Computed values

Ga2Ni2Ca(100) surface (P4/nmm), 8.2 Å film | r2SCAN | surface energy: 1.24 J/m²
TaZrC2(101) surface (P4/nmm), 9.1 Å film | PBEsol | surface energy: 3.81 J/m²
Li2CN2(100) surface (I4/mmm), 3.7 Å film | PET-OMAD-S (machine-learned potential) | surface energy: 0.37 J/m²
Nb3Ru4Cu (I4/mmm), (100) surface, 6.6 Å film | PET-MAD-S 1.6 (machine-learned potential) | surface energy: 2.52 J/m²
tetragonal CaCl2(101) surface, 3.5 Å film | r²SCAN+D3(BJ) | surface energy: 0.44 J/m²
FeCoPd2 (I4/mmm), (100) surface, 7.5 Å film | PET-OMat-S (machine-learned potential) | surface energy: 1.82 J/m²
CuPSe (Pnma), (001) surface, 10.7 Å film | HSE06 (remark: doubtful: it includes the strain energy of another functional's geometry) | surface energy: 1.10 J/m²
Sn3Ni2RhSc3(10-10) surface (P-62m), 18.8 Å film | r2SCAN | surface energy: 1.61 J/m²
Y2Pt2In (P4/mbm), (100) surface, 11.5 Å film | r2SCAN | surface energy: 1.46 J/m²
NiAgSe3 (C2/m), (010) surface, 17.3 Å film | MACE-MPA-0 (machine-learned potential) | surface energy: 0.53 J/m²
barite-type TlO4Cl(001) surface, 3.7 Å film | r2SCAN | surface energy: 0.13 J/m²
BiPb2ScO6(010) surface (P2_1/c), 8.8 Å film | N12 (remark: doubtful: it includes the strain energy of another functional's geometry) | surface energy: 0.79 J/m²
Pt6Y2P(0001) surface (R-3m), 5.7 Å film | HSE06 (remark: doubtful: it includes the strain energy of another functional's geometry) | surface energy: 1.03 J/m²
IrPt4Pd3 (I4/mmm), (100) surface, 3.9 Å film | r2SCAN (remark: doubtful: the cells may differ in a second way, such as a distortion that only some of them made, so their differences needn't come from the stated change) | surface energy: 2.04 J/m²
CdAg2SiS4(100) surface (I-42m), 8.3 Å film | LDA (remark: doubtful: it includes the strain energy of another functional's geometry) | surface energy: 0.89 J/m²
Bi4Mg2SrBa(100) surface (I4mm), 9.3 Å film | PBEsol | surface energy: 0.61 J/m²
MnAl6Si2 (P-62m), (10-10) surface, 5.9 Å film | SevenNet-0 (machine-learned potential) | surface energy: 0.68 J/m²
Ag2Cu (P4/nmm), (100) surface, 9.9 Å film | r2SCAN | surface energy: 1.20 J/m²
Ta2Ru (P4/mmm), (110) surface, 9.0 Å film | PBEsol | surface energy: 2.65 J/m²
In2AgAsSe2(100) surface (I-4m2), 6.4 Å film | PBEsol | surface energy: 0.48 J/m²
Ti2VSi3 (Amm2), (010) surface, 5.6 Å film | PBEsol | surface energy: 2.29 J/m²
CuPd6Ba2P(11-20) surface (R-3m), 6.8 Å film | r2SCAN | surface energy: 0.94 J/m²
Cu2IrMg3(10-10) surface (P-3m1), 11.4 Å film | PBEsol | surface energy: 1.57 J/m²
InIr2Nb2(100) surface (P4/mbm), 7.7 Å film | r²SCAN+D3(BJ)+SOC (remark: doubtful: it includes the strain energy of another functional's geometry) | surface energy: 2.73 J/m²